DFT results

rev-vdW-DF2 run on C3H6Cl6Si3 in P-1, no. 2, at 2 GPa (remark: doubtful) finished: electron effective mass = 2.10 electron masses
r2SCAN+rVV10 run on C2H12Ga2N2 in P21/c, at 8 GPa finished: electron effective mass = 1.15 electron masses
r2SCAN+D3(BJ) run on Hf2N2BrI in Pmm2, no. 25 finished: electron effective mass = 0.45 electron masses
PBEsol run on MgMoN2 in P63/mmc, no. 194 finished: electron effective mass = 0.59 electron masses
r2SCAN+D3(BJ)+SOC run on Na2LaSbTe3S in Pm, no. 6 finished: electron effective mass = 0.28 electron masses
SCAN run on MgTiIrGa in F-43m, no. 216 (remark: doubtful) finished: electron effective mass = 1.33 electron masses
HSE06 run on ZnSnAsP in I212121, no. 24, +2.4% uniaxial strain along [100] finished: electron effective mass = 0.07 electron masses
r2SCAN run on Te2O2SeS in Pm finished: electron effective mass = 0.28 electron masses
HSE06 run on CsKZn2As2 in P-3m1, no. 164 finished: electron effective mass = 0.10 electron masses
PBEsol run on monoclinic ZnWO4, +1% biaxial strain in the (010) plane finished: electron effective mass = 1.53 electron masses
PBEsol run on ordered Cd0.6Mg0.4Te in R3m, no. 160, +2.4% biaxial strain in the (0001) plane, other dimensions held finished: electron effective mass = 0.09 electron masses
HSE06 run on La4Cu4O4SSe3 in P4mm, no. 99, +1.6% uniaxial strain along [110] finished: electron effective mass = 0.47 electron masses
r2SCAN+D3(BJ) run on CBr3F3Ge in C2/m finished: electron effective mass = 1.78 electron masses
r2SCAN run on BeZnGe2N4 in Aem2 finished: electron effective mass = 0.25 electron masses
mBEEF run on AgIn2AsS2 in I-4m2 finished: electron effective mass = 0.07 electron masses
PBEsol run on Pb2SnTiO6 in Fm-3m, no. 225, +1.5% biaxial strain in the (001) plane finished: electron effective mass = 0.27 electron masses
HSE06+D3(BJ) run on C15H7Cl2N4O2 in P21/c, no. 14, at 0.5 GPa (remark: doubtful: the cell isn't fully relaxed) finished: electron effective mass = 1.29 electron masses
r2SCAN run on ScLaSe3 in P21/m, no. 11 finished: electron effective mass = 0.94 electron masses
PBEsol run on ZnAl2O4 in P-42m, no. 111 finished: electron effective mass = 0.35 electron masses
PBEsol run on ordered CdS0.75Se0.25 in Pm, no. 6, +1.5% shear strain between [100] and [001] finished: electron effective mass = 0.10 electron masses
PBEsol run on Na2NiO2 in Immm, no. 71, -1.5% biaxial strain in the (100) plane, other dimensions held finished: electron effective mass = 1.17 electron masses
r2SCAN+rVV10 run on C8H18N4O6 in P21/c, no. 14, at 2 GPa (remark: doubtful: the result may have an error that comes from the set-up or the analysis) finished: electron effective mass = 5.46 electron masses
PBEsol run on LaYbSe2S in Cmc21, no. 36, +0.75% uniaxial strain along [010] finished: electron effective mass = 0.54 electron masses
r2SCAN run on Rb2I3BrF2 in Cmcm, no. 63, Amm2 order with 50% unlike pairs finished: electron effective mass = 0.41 electron masses